Computed values

| Formula | Symmetry | Case | experiment | Method | Remark | Result |
|---|---|---|---|---|---|---|
| SrHOI | P63mc, #186 | -3% isotropic strain within the (0001) plane | - | MACE-MPA-0 (machine-learned potential) | - | volume 22.5 Å³ per atom |
| MnInSn | I4mm, #107 | - | - | WC | - | density of states within about 0.2 eV of the Fermi level 0.674 states/eV per atom; mean Fermi velocity 4.965 10⁵ m/s; spin polarisation near the Fermi level -26.98 %; largest spin moment on one atom 3.211 μB |
| fluorite-type Al2Cu | - | - | Al2Cu (Al2Cu type, I4/mcm): band gap = 0 eV (a metal, no gap) | DFT (LDA) | - | computed band gap 0.00 eV |
| Rh3NiGa2 | P-3m1, #164 | under +1.5% shear between [0001] and [11-20] | - | DFT-r2SCAN | - | mean distance to the nearest neighbour 2.540 Å; shortest distance from Ni to its first shell of neighbours 2.569 Å; longest distance from Ni to its first shell of neighbours 2.953 Å |
| NaHf2N3 | P-3m1, #164 | +0.5% isotropic strain within the (0001) plane | - | DFT-PBEsol | - | volume 12.6 Å³ per atom |
| Ti3MoSi2 | Fmm2, #42 | - | - | DFT-HSE06 | - | density of states within about 0.2 eV of the Fermi level 0.571 states/eV per atom |
| Al4InNPAs3 | Cm, #8 | - | - | PET-MAD-S 1.6 (machine-learned potential) | - | elastic Debye temperature 411.9 K |
| Rh2GaB2 | I4/mmm | - | - | WC | - | computed band gap 0.00 eV |
| CaMgO2 | P3121 | - | - | DFT-HSE06 | without LO-TO splitting | highest zone-center phonon frequency 641 cm⁻¹ |
| ordered In0.4Al0.6As | Imm2, #44 | - | - | PET-MAD-S 1.6 (machine-learned potential) | without LO-TO splitting | highest zone-center phonon frequency 352 cm⁻¹ |
| Cu2AsTe | P-6m2, #187 | - | - | DFT-r2SCAN | - | volume 18.1 Å³ per atom |
| CsRb2Br3F6 | C2/m, #12 | - | - | mBEEF | - | hole mass (harmonic mean over directions) 3.394 m_e |
| ScNb2Mn3 | P4/mmm, #123 | - | - | DFT-r2SCAN | doubtful: the run may have ended in a false, metastable or unconverged electronic or spin state | lattice constant a 3.107 Å; lattice constant c 9.435 Å; density 7.214 g/cm³; mean distance to the nearest neighbour 2.633 Å; shortest distance from Nb to its first shell of neighbours 2.560 Å; longest distance from Nb to its first shell of neighbours 2.741 Å |
| Heusler MnCo2Si | Fm-3m, #225 | +1.5% isotropic strain within the (110) plane | unstrained MnCo2Si (Heusler, Fm-3m): ordered moment = 3.57 μB (for Mn) | DFT-r2SCAN | - | density of states within about 0.2 eV of the Fermi level 0.288 states/eV per atom; mean Fermi velocity 5.520 10⁵ m/s; spin polarisation near the Fermi level 97.12 %; largest spin moment on one atom 3.177 μB; energy relative to the unstrained cell 6.917 meV/atom; mean in-plane stress, positive in tension 6.571 GPa |
| KAuO2 | Cmcm, #63 | +0.75% isotropic strain within the (001) plane | - | optPBE-vdW | - | energy relative to the unstrained cell 0.234 meV/atom; mean in-plane stress, positive in tension 0.486 GPa |
| La2CoRh2Ni | C2/m | +1.6% uniaxial strain along [010] | - | DFT-HSE06 | - | volume 17.2 Å³ per atom |
| BaSi2 | P63/mmc, #194 | - | - | DFT-r2SCAN | - | resistivity from phonons at 300 K (in the basal plane) 28.43 μΩ cm; resistivity from phonons at 300 K (along c) 34.38 μΩ cm; electron-phonon coupling constant λ 0.331; electrons' mean free path at 300 K 9.468 nm |
| CoBr3 | C2/m, #12 | lattice fixed to that of RhBr3 | - | r2SCAN+rVV10 | without LO-TO splitting | highest zone-center phonon frequency 292 cm⁻¹ |
| ordered In0.5Al0.5S | Ima2, #46 | - | - | DFT-PBEsol | - | formation energy -0.79 eV per atom |
| TiS | P63/mmc, #194 | -1.6% isotropic strain within the (10-10) plane | - | MACE-MPA-0 (machine-learned potential) | without LO-TO splitting | highest zone-center phonon frequency 357 cm⁻¹ |
| Fe6BSiGe | P-6 | - | - | r2SCAN+rVV10 | - | net magnetic moment 1.50 μB per atom |
| chalcopyrite ZnSiP2 | I-42d, #122 | +2% biaxial strain in (100), no Poisson relaxation | unstrained ZnSiP2 (chalcopyrite, I-42d): smallest direct gap = 2.98 eV (A transition, pseudodirect material) | DD-r2SCANH | - | computed smallest direct gap 2.172 eV |
| RbFeSe2 | C2/c, #15 | +1.6% isotropic strain within the (010) plane | - | PBEsol+SOC | - | net magnetic moment 0.00 μB per atom |
| SrMgAu2Sn2 | P-3m1, #164 | lattice fixed to that of SrMgAu2Ga2 | - | DFT-r2SCAN | - | density of states within about 0.2 eV of the Fermi level 0.342 states/eV per atom |